DFT results

formula, case, theory, remark, result
"free-standing ZrO₂ slab (parent phase: monoclinic P21/c, orientation: (111), cation layers: 5)", "in-plane lattice relaxed, with areas as cut, bare", r²SCAN+rVV10, the same calculation in HSE06 missed its lab check; the k-mesh can miss a band edge, E_vac − E_VBM(bulk) averaged over both surfaces 7.19 eV
"slab model of the tetragonal HfO₂ (101) surface (P42/nmc, free-standing, 5 cation layers)", "indexed on a 3.6 × 3.6 × 5.2 Å cell, with 5 H2O taken up on each face per 45 Å² cell", one-shot HSE06 on r²SCAN+rVV10 orbitals and geometries, not checked against measurements; it may have no barrier to the lower form; some molecules are loosely bound and turn easily; sensitive to the arrangement of H; only metastable; the k-mesh can miss a band edge, mean ionization potential (IP) of the top and bottom surfaces 7.41 eV; electron affinity E_vac − E_C (avg. of both sides) 1.29 eV; calculated E_g (counting any surface states) 6.11 eV